{"formula": "Sr and Si co-doped wurtzite AlN (8.33% and 8.33% of cation sites, respectively)", "case": "stress-free, one quasi-random Al40Sr4Si4N48 cell, single domain", "xc": "r2SCAN+rVV10", "remark": "not checked against measurements", "elastic modulus C11 [GPa]": 336, "elastic modulus C12 [GPa]": 128, "elastic modulus C13 [GPa]": 109, "elastic modulus C33 [GPa]": 339, "elastic modulus C44 [GPa]": 99}
{"formula": "TiC", "sg": "Fm-3m", "case": "randomly placed Si atoms on Ti sites, 5.8 per 100 lattice sites, or 12% of the Ti sites", "xc": "PBEsol", "g(E_F), electronic density of states per atom at the Fermi level [states/(eV atom)]": 0.15}
{"formula": "reaction AlH3(N(CH3)3)* → AlH2(N(CH3)3)* + H* on Al/Ni-terminated NiAl(110) precovered with 2.4 acac per nm²", "case": "1.64 nm² cell, acac: acetylacetonate", "xc": "RPBE//rev-vdW-DF2", "activation barrier relative to the adsorbed reactant [eV]": 0.26, "E_a,app (from the gas-phase reactant) [eV]": 0.35}
{"formula": "the gas-phase reaction Al(N(CH3)2)(CH3)2 → Al(CH3)2 + N(CH3)2", "xc": "r2SCAN+rVV10//PBE0-D3(BJ)", "remark": "not checked against measurements", "reaction enthalpy at 298 K [kJ/mol]": 370.7}
{"formula": "Si(OH)3-OB(OH)2 + HF reaction in water (Si–O cleavage, borosilicate glass cluster model)", "case": "3 further explicit waters, etchant at 1 mol/L, associative path", "xc": "DLPNO-CCSD(T)/CBS//B3LYP-D4 plus ωB97M-V/SMD solvation", "remark": "this method missed its lab check; in ωB97M-V/SMD it lies below a neighboring minimum, so is no barrier from that side", "ΔG‡(TS2, H transfer) measured from the separated reactants at 25 °C [kJ/mol]": 35.2, "free energy at 25 °C of the third activated complex (cleavage of the Si-O bond) with the separated reactants taken as zero [kJ/mol]": 32.2}
{"formula": "low-density amorphous structure of InGaZnO4 at 5.53 grams per cubic centimetre", "case": "O atom (neighbours Zn at 1.96 Å (which has 4 O), In at 2.08 Å (4 O), In at 2.13 Å (5 O), In at 2.46 Å (5 O); 2.51 Å from the defect) at an O vacancy (charge +2; the missing O was bonded to 1 In, 1 Ga and 1 Zn; nearest metals Ga at 2.0 Å, Zn at 2.1 Å, In at 2.3 Å, Ga at 2.6 Å and Ga at 3.3 Å)", "xc": "LAK with a full core hole on r2SCAN geometries", "remark": "such values missed their lab check; a learned potential made the glass; includes a lasting rearrangement of the glass", "E_onset(with defect) − E_onset(without defect) for the same atom's O K-edge absorption [eV]": -0.55, "O K-edge XANES centroid shift (same atom, with defect minus without) [eV]": -0.35}
{"formula": "Mo(CO)6 on Ge(100)-(2×1) with each dimer atom capped by a single H", "case": "coverage 0.78 per nm², intact", "xc": "r2SCAN+rVV10", "net atoms-in-molecules (Bader) charge on the adsorbate [e]": -0.06, "E_vac(after adsorption) − E_vac(before adsorption) [eV]": 0.00}
{"formula": "polar orthorhombic (Pca21) HfO2", "case": "(001) film at +3% biaxial strain, single domain, axis 1 the long one and 3 along the polarization as counted from fluorite", "xc": "r2SCAN+rVV10", "remark": "not checked against measurements", "elastic modulus C44 [GPa]": 90, "elastic modulus C55 [GPa]": 61, "elastic modulus C66 [GPa]": 101}